Simulation summary

formula & symmetry & case & method & remark & surface energy [J/m2] & experiment \\
\hline
ordered Hf$_{0.5}$Zr$_{0.5}$O$_{2}$(010) surface & Pc & 10.6-Å-thick slab & MACE-MPA-0 (machine-learned potential) & - & 0.95 & - \\
PdSeS & P21/c & (010) surface, 11.5 Å film & DFT-PBEsol & - & 0.64 & - \\
PdNiGeSi & Pmn21 & (010) surface, 17.1 Å film & PBE+D2 & doubtful: it includes the strain energy of another functional's geometry & 1.86 & - \\
Sc$_{2}$AlN$_{3}$(001) surface & I4/mmm & 13.0-Å-thick slab & DFT-PBEsol & - & 1.06 & - \\
Ga$_{2}$AlP$_{3}$(11-20) surface & P3m1 & 3.9-Å-thick slab & WC & doubtful: it includes the strain energy of another functional's geometry & 0.77 & - \\
rock-salt lead selenide(110) surface & Fm-3m & 8.8-Å-thick slab & revTPSS & doubtful: it includes the strain energy of another functional's geometry & 0.33 & - \\
TiTaAl$_{4}$(100) surface & P2/m & 18.1-Å-thick slab & PET-OMat-S (machine-learned potential) & - & 1.65 & - \\
CsC8 & P6/mmm & (10-10) surface, 8.6 Å film & PET-OMat-S (machine-learned potential) & - & 2.38 & - \\
ZnAl$_{2}$(10-10) surface & P-3m1 & 7.3-Å-thick slab & PBE+D3 & doubtful: it includes the strain energy of another functional's geometry & 1.19 & - \\
HfSiTe (hafnium silicon telluride) & P4/nmm & (100) slab, 9.1-Å-thick slab & RPBE & doubtful: it includes the strain energy of another functional's geometry & 1.31 & - \\
IrPtSi$_{2}$(010) surface & P2$_{1}$/m & 7.1-Å-thick slab & DFT (LDA) & doubtful: it includes the strain energy of another functional's geometry & 2.24 & - \\
zinc-blende GaAs & F-43m & (110) surface, 12.1 Å film & PET-OMAD-S+D3(BJ) (machine-learned potential) & - & 0.94 & surface energy 0.73 J/m² (single crystal, (110) face, indentation bend fracture) \\